First-principles data

rev-vdW-DF2//r2SCAN+rVV10 gives MoCl5 adsorbed on a full inhibitor layer of (dimethylamino)dimethyl(octyl)silane (bound by SiMe2(nOct)(NMe2) + H* → SiC10H23* + C2H7N; 2.8 per nm²), less one molecule per cell, on amorphous SiO2 surface bearing 4.1 OH groups per nm² (1.45 nm² surface unit cell) (remark: not checked against measurements; a better pose may have been missed; one patch of a glass that a learned potential made; the reference layer relaxed to a lower form; the slab has a lower form) an energy of molecular adsorption, with negative values meaning bound of -0.61 eV.
optB88-vdW//r2SCAN+rVV10 gives the reaction O-H* + InCp → O-In* + CpH (InCp = (cyclopentadienyl)indium) on amorphous HfO2 with 6.7 OH per nm² (1.19 nm² cell) (remark: r2SCAN+rVV10 missed its lab check on barriers; one patch of a glass that a learned potential made) an activation barrier relative to the adsorbed state of 0.80 eV and a saddle-point energy relative to the isolated reactants of -0.14 eV.
transition-state theory on optB88-vdW//r2SCAN+rVV10 gives the reaction GaMe3 → C3H8Ga* + H* (by C-H scission, on the surface's metal atoms; GaMe3 = trimethylgallium) at a full inhibitor layer of aniline (bound by aniline → C6H6N* + ½ H2; 4.5 per nm²) on bare TiN(100) surface (1.78 nm² supercell, gas pressure 10 Pa) (remark: not checked against measurements; from a constrained structure, not a true saddle; other bonds change too; with estimated vibrations) a log10(k_rev/s⁻¹) at 250 °C of 12.3.
transition-state theory on rev-vdW-DF2//r2SCAN+rVV10 gives the reaction Ru(tmm)(CO)3 → Ru(tmm)(CO)3* (between the inhibitors; Ru(tmm)(CO)3 = tricarbonyl(trimethylenemethane)ruthenium) at a full inhibitor layer of (dimethylamino)dimethyl(octyl)silane (bound by SiMe2(nOct)(NMe2) → SiC12H28N* + ½ H2; 1.9 per nm²), less one molecule per cell, on Ru(0001) (clean surface) (1.57 nm² supercell, gas pressure 10 Pa) (remark: not checked against measurements; from a constrained structure, not a true saddle; the reference layer relaxed to a lower form; the top may be a constrained point on the way into the layer; with estimated vibrations) a base-10 logarithm of the per-site net rate in s⁻¹ at 150 °C, assuming no competing reactions of 1.0, a base-10 logarithm of the per-site net rate in s⁻¹ at 250 °C, assuming no competing reactions of 0.7 and a base-10 logarithm of the per-site net rate in s⁻¹ at 350 °C, assuming no competing reactions of 0.4.